* amorphous HfO2 with 6.7 F per nm², reaction Hf(C2H5)* + F* + C2H6(g) → Hf(C2H5)2* + HF(g) at a top Hf atom (originally bonded to 5 F and 1 O), 1.19 nm² cell: rev-vdW-DF2//r2SCAN+rVV10 (remark: not checked against measurements; a state may be metastable; one patch of a glass that a learned potential made; the surface is metastable, as it has a lower form) reaction energy of ligand uptake 2.63 eV
* α-AlF3(01-12) plus one AlF3 unit, reaction Al* + F* + SiI4(g) → AlI* + SiFI3(g) at the added Al atom (originally bonded to 5 F), 1.92 nm² cell: HSE06-D3(BJ)//r2SCAN+rVV10 (remark: not checked against measurements) reaction energy of ligand uptake -0.04 eV